DFT results

Compound; Space group; Functional; Wannier exciton Bohr radius aX [angstrom]; Excitonic binding energy EB from the Mott–Wannier model [eV]
Ta2NbN5; No. 63; the Wannier-Mott model (on r2SCAN's masses and permittivity); 21.5; 0.033